DFT results

Within r2SCAN+D3(BJ)-ATM, Cl at the Se position (Cl$_{\mathrm{Se}}$) (site 1 of 2) in Sn$_3$S$_4$Se$_2$ in P3m1, #156 (substituted fraction x = 1/14) is found to have a computed maximum bandgap in the neighbourhood of the Fermi energy of 1.041 eV and a computed gap between the highest occupied and lowest unoccupied levels of 0.000 eV.
CaAu$_{10}$Ag$_2$ in P-1, #2 was studied in SOGGA11 (remark: doubtful), where its density of states within about 0.4 eV of the Fermi energy equals 0.255 states/eV per atom.
Within optB86b-vdW, Si at the Al position (Si$_{\mathrm{Al}}$) (site 1 of 3) in Mg$_5$Al$_9$ in R-3m, #166 (substituted fraction x = 1/36) is found to have a density of states within about 0.4 eV of the Fermi energy of 0.415 states/eV per atom.
Within DFT-HSE06, Ge at the Al position (Ge$_{\mathrm{Al}}$) in Rh$_3$Al in I4/mmm, #139 (substituted fraction x = 1/8) is found to have a density of states within about 0.4 eV of the Fermi energy of 0.493 states/eV per atom.
Within DFT-HSE06, Mn substituting for Mg in Mg2SiO4 in Fd-3m (1 in 16) is found to have a computed maximum bandgap in the neighbourhood of the Fermi energy of 4.626 eV, a computed gap between the highest occupied and lowest unoccupied levels of 4.626 eV, a total magnetization of the cell of 5 Bohr magnetons and a largest local magnetic moment (spin contribution) of 4.367 Bohr magnetons. Experimentally, undoped Mg2SiO4 (forsterite, Pnma) has an optical gap of 7.5 eV (single crystal, onset of absorption, possibly excitonic, band gap may be higher, optical transmission).
Within PBEsol+DMFT, Ni$_3$CuAl$_2$ in P4/mmm, #123 is found to have a computed VBM–CBM gap of 0.00 eV.
Within DFT-r2SCAN, KAgInCl$_6$ in C2, #5 is found to have a density of states within about 0.2 eV of the Fermi energy of 0.603 states/eV per atom.
The (100) surface of LaS2 in Pnma (4.0 Å film) was studied in MACE-MPA-0 (machine-learned potential), where its specific surface energy equals 0.39 J m⁻².
Co$_4$Ni$_3$Pt$_3$ in Cmmm, #65 was studied in DFT-HSE06 (remark: doubtful: it includes the strain energy of another functional's geometry), where its formation enthalpy equals -0.30 eV/atom.
Within B1WC, La$_6$Mn$_2$InGaS$_{14}$ in P3, #143 (remark: not the ground state) is found to have a largest local magnetic moment (spin contribution) of 4.388 Bohr magnetons.
Bi at the Se position (Bi$_{\mathrm{Se}}$) (site 2 of 2) in NbSe$_2$ (niobium diselenide) in P6$_3$/mmc, #194 (substituted fraction x = 1/32) was studied in BEEF-vdW (remark: doubtful: it includes the strain energy of another functional's geometry), where its ΔE$_{sub}$ equals 1.89 eV.
a (100)-oriented Nb$_6$MoCr surface in I4/mmm, #139 (11.3 Å thick layer) was studied in optPBE-vdW (remark: doubtful: it includes the strain energy of another functional's geometry), where its specific surface energy equals 2.34 J m⁻².
The (100) surface of Pd2Au5Ag2 in C2/m (8.5 Å film) was studied in rev-vdW-DF2 (remark: doubtful: it includes the strain energy of another functional's geometry), where its specific surface energy equals 1.52 J m⁻².
The (100) surface of Sr2ZnPAs in Cmc21 (4.2 Å film) was studied in HISS (remark: doubtful: it includes the strain energy of another functional's geometry), where its specific surface energy equals 0.83 J m⁻².
Within DFT-HSE06, a neutral Nb antisite on the Al site (Nb$_{\mathrm{Al}}$) (next to 6 Al and 6 Nb) in TiNbAlN in P-6m2, #187 (calculated in a cell of 32 atoms) is found to have a density of states within about 0.4 eV of the Fermi energy of 0.359 states/eV per atom.
A neutral Pt-on-Ge antisite in Zr2PtGe2 in P4/mbm (30-atom cell, from the pure elements) was studied in DFT-r2SCAN, where its E$_{form}$ equals -0.62 eV.
Within DFT-r2SCAN, ScBi$_2$SeS$_3$Cl in Cm, #8 (remark: doubtful: it includes the strain energy of another functional's geometry) is found to have a formation enthalpy of -1.10 eV/atom.
Ti$_3$RhCo$_2$Ir$_6$ in P2/m, #10 was studied in DFT-r2SCAN, where its cell volume per atom equals 13.6 Å³/atom.
The (010) surface of TaNiGe in Pnma (3.7 Å film) was studied in DFT-r2SCAN, where its density of states within about 0.2 eV of the Fermi energy equals 0.842 states/eV per atom.
Within HSE12s, HfNb$_2$AlC$_2$ in P6$_3$/mmc, #194 is found to have a density of states within about 0.4 eV of the Fermi energy of 0.259 states/eV per atom.
Within DFT-HSE06, a (110)-oriented La$_4$YGa$_5$ surface in P4/mmm, #123 (10.3 Å thick layer) (remark: doubtful: it includes the strain energy of another functional's geometry) is found to have a specific surface energy of 0.92 J m⁻².
ordered Ba$_{0.5}$Sr$_{0.5}$Te in R-3m, #166 was studied in PET-MAD-S 1.6 (machine-learned potential), where its cell volume per atom equals 40.5 Å³/atom.
Zn at the Pd position (Zn$_{\mathrm{Pd}}$) in Sc$_4$RhPd$_2$In in R-3m, #166 (substituted fraction x = 1/8) was studied in r2SCAN+SOC, where its ΔE$_{sub}$ equals 0.95 eV.
a (010)-oriented MgCd$_3$SSe$_3$ surface in Cm, #8 (10.6 Å thick layer) was studied in DFT-HSE06, where its mean nearest-neighbour distance equals 2.538 Å, its separation of the film's two opposite outermost atomic planes equals 9.041 Å and its shortest interatomic distance d$_{min}$ equals 2.371 Å.